GGA-PBEsol predicts that Hg$_2$SeTe (P3m1) (uniaxial strain ∥ [1$\bar{1}$00]: +1.5%) has a volume of 31.8 Å³/atom.

PET-MAD-S 1.6 (machine-learned potential) gives AuIn3 (Pmm2) a volume of 23.7 Å³/atom.